Computed values

the gas-phase reaction SnF3 → SnF2 + F by PBE0-D3(BJ) -> reactant Sn-F distance to the leaving group 1.909 angstrom, total Mayer-Wiberg bond order to the leaving ligand 0.68, relaxed force constant of the dissociating bond 369 N/m, q<sub>Bader</sub>(leaving ligand) in the reactant -0.69 e, electronic dissociation energy to unrelaxed fragments 265 kJ mol⁻¹
gaseous TiCl2(OEt), name: dichloro(ethoxo)titanium by ωB97X-D3(BJ) -> Hirshfeld partial charge on titanium 0.53 e, q<sub>Hirshfeld</sub> per Cl atom -0.22 e, ethoxide ligand charge (Hirshfeld) -0.10 e, Hirshfeld spin on Ti 0.99, spin population (Hirshfeld) of each chlorine atom 0.01, OEt Hirshfeld spin population 0.00
amorphous mixed oxide of indium, gallium and zinc in the atomic proportions 1:1:2, O atom (neighbours Zn at 2.05 Å (which has 4 O), In at 2.18 Å (6 O), In at 2.21 Å (5 O), In at 2.29 Å (5 O); 2.87 Å from the defect) at an O vacancy holding one H (charge +1; as H on metal; the missing O was bonded to 1 In, 1 Ga and 2 Zn; nearest metals Zn at 1.9 Å, Ga at 1.9 Å, In at 2.2 Å, Zn at 2.4 Å and In at 3.4 Å) by r2SCAN meta-GGA (remark: such values missed their lab check; a learned potential made the glass) -> ¹⁷O quadrupolar coupling constant C_Q -2.51 MHz, EFG asymmetry parameter η 0.81
low-density amorphous InGaZnO<sub>4</sub> (5.53 g/cm³), O atom (bonded to 1 In, 1 Ga and 1 Zn; 3.65 Å from the defect) at interstitial H (charge -1; as H on metal; nearest metals Zn at 1.8 Å, In at 1.9 Å, Ga at 2.6 Å, Zn at 2.7 Å and Ga at 3.4 Å) by r2SCAN meta-GGA (remark: such values missed their lab check; a learned potential made the glass; usually not the lowest form at this charge) -> ¹⁷O quadrupolar coupling constant C_Q 4.36 MHz, EFG asymmetry parameter η 0.54
Si-Si bond cleavage in Si(OH)<sub>2</sub>F-SiH<sub>3</sub> (a cluster model of silicon) by HF in aqueous solution, 3 extra explicit H2O, [etchant] = 1 M, associative pathway by LC-ωPBE-D3(BJ)/SMD//B3LYP-D4 (remark: this method missed its lab check) -> maximum Gibbs energy rise from the reactants or any minimum to a later transition state at 25 °C 101.8 kJ mol⁻¹, lg(k/s⁻¹) per bond from Eyring theory at 25 °C and c(etchant) = 1 mol/L -5.0
HBr adsorbed on the α-cristobalite SiO<sub>2</sub> (101) surface with 2.4 OSiMe3 nm⁻² and 2.4 OH nm⁻², adsorbed as the whole molecule, 0.61 per square nanometre by RPA+rSE@PBEsol//r2SCAN+rVV10 (remark: not checked against measurements; one of several forms of this termination) -> adsorbate binding energy E<sub>b</sub> (more negative = stronger binding) -0.38 eV
(2×1)-reconstructed Si(100) surface with each dimer capped by one NH<sub>2</sub> and one H and all NH<sub>2</sub> on the same side of the row, band of the Mo-Cl stretch of Cl bonded to Mo (mixed with the wag of NH2 bonded to Si; 2 modes per cell) at the reacting site after the step N-H* + MoO2Cl2 → N-MoO2Cl* + HCl, simulation cell of 1.2 nm² by r2SCAN+rVV10 (remark: the product may have lower forms) -> minimum harmonic wavenumber among the band's modes 415 cm^-1, upper end of the band's harmonic frequency range 432 cm^-1, harmonic frequency (E ⊥ surface) 426 cm^-1, harmonic wavenumber for an electric field parallel to the surface 420 cm^-1
Ru(acac)3 adsorbed on the clean Co(0001) surface, adsorbed as the whole molecule, 0.68 per square nanometre by r2SCAN+rVV10 -> Bader charge on the adsorbate (net, positive for electron loss) -1.44 e, adsorbate-induced work function change -1.69 eV, unsigned net spin moment of the adsorbate by Hirshfeld population analysis 0.07 μB
a-Si<sub>3</sub>N<sub>4</sub> surface bearing 4.3 NH<sub>2</sub> groups and 4.3 NH groups per nm², reaction [C7H5O2]* + HfCl4 → Cl* + [C7H5O2]HfCl3 at a full inhibitor layer of benzoic acid (bound by PhCOOH + NH2* → C7H5O2* + NH3; 4.3 per nm²), 1.16 nm² supercell, gas pressure 10 Pa by transition-state theory on optB88-vdW//r2SCAN+rVV10 (remark: not checked against measurements; a higher saddle may lie on the way; its edge-sharing tetrahedra may be unusually reactive; one patch of a glass that a learned potential made; the slab has a lower form; with estimated vibrations) -> log10 of the net turnover frequency in s⁻¹ at 150 °C, neglecting competing reactions -30.9, log10 of the net turnover frequency in s⁻¹ at 250 °C, neglecting competing reactions -25.4, log10 of the net turnover frequency in s⁻¹ at 350 °C, neglecting competing reactions -21.6
neutral Ar atom interacting with a neutral V atom in vacuum, lowest-lying state found, unrestricted orbitals by scalar-relativistic ωB97M-V (remark: unlike r2SCAN's) -> difference between the numbers of majority- and minority-spin electrons at 0.25 Å 1, difference between the numbers of majority- and minority-spin electrons at 1.1 Å 3, difference between the numbers of majority- and minority-spin electrons at 1.3 Å 3, difference between the numbers of majority- and minority-spin electrons at 1.4 Å 3, difference between the numbers of majority- and minority-spin electrons at 1.5 Å 3, difference between the numbers of majority- and minority-spin electrons at 1.6 Å 3
InGaZnO<sub>4</sub>:Hf (R3m) at a doping concentration of 7.7×10²⁰ cm⁻³ (6.25% of Ga replaced), gallium and zinc occupying different crystal layers, neutral dopant superlattice, r2SCAN cell parameters of the undoped host, SOC excluded by LAK on r2SCAN geometries (remark: not checked against measurements) -> no. of mobile electrons per dopant atom 1
gas-phase dissociation Ru(CO)4(SMe2) → Ru(CO)3(SMe2) + CO by r2SCAN-D4//ωB97X-D3(BJ) (remark: not checked against measurements) -> bond dissociation energy (BDE) at 0 K 1.36 eV
SiHCl<sub>2</sub>* dissociation to SiCl<sub>2</sub>* + H* at the (321) surface of molybdenum by r2SCAN+rVV10//rev-vdW-DF2 (remark: the same calculation in rev-vdW-DF2 missed its lab check; a reactant or product has no intact minimum; further bonds break past the saddle) -> forward activation barrier from the adsorbed reactant 0.11 eV
bixbyite In<sub>2</sub>O<sub>3</sub>(111) with a bridging hydroxyl coverage of 3.4 OH/nm², reaction O-InMe2* + H2O → O-InMe(OH)* + CH4 (co-reactant's ligand exchange; following O-H* + InMe3 → O-InMe2* + CH4; the grafted In is bonded to one O and one OH of the surface), surface supercell of 1.78 nm² by transition-state theory on rev-vdW-DF2//r2SCAN+rVV10 (remark: r2SCAN+rVV10 missed its lab check on barriers; a higher saddle may lie on the way; the barrier may be largely the molecule's release from another site) -> log10 of the rate constant in s⁻¹ from the adsorbed state at 400 °C 3.6
Mg- and Ta-codoped o-HfO<sub>2</sub> (Pca2₁), Mg at 6.25% and Ta at 12.5% of the cation sublattice, stress-free, Hf<sub>26</sub>Ta<sub>4</sub>Mg<sub>2</sub>O<sub>64</sub> SQS supercell, one configuration by DFT-LDA -> ⟨ε^S⟩, static relative permittivity 22.1, static dielectric constant along the long a axis at fixed strain 19.8, ε<sub>b</sub> at fixed strain (static) 24.5, clamped static relative permittivity along the polar axis c 22.1
Cl on O's site in amorphous In-Ga oxide (In:Ga = 3:1), at an O site originally bonded to Ga at 1.81 Å, Ga at 1.99 Å, In at 2.10 Å by DD-PBE0 (remark: a learned potential made the glass; not checked against measurements; one site in one model) -> O-vacancy filling reaction energy vs. ½Cl<sub>2</sub> (q<sub>empty</sub> = 0, q<sub>filled</sub> = +1, E<sub>F</sub> at CBM, favorable below zero) -0.78 eV, O-vacancy filling reaction energy vs. ½Cl<sub>2</sub> (q<sub>empty</sub> = +2, q<sub>filled</sub> = +1, E<sub>F</sub> at CBM, favorable below zero) -1.00 eV